Computed values

m-HfO2, Nb–F defect pair (Nb_Hf–F_i), charge -2, spin 1, about C1 symmetry, nucleus: Hf with 7 O at 2.03 to 2.35 Å and 1 F at 2.27 Å, 3.38 Å from the atom with the most spin
functional: r2SCAN on HSE06 geometries
atomic spin population (Voronoi partitioning): 0.007 electrons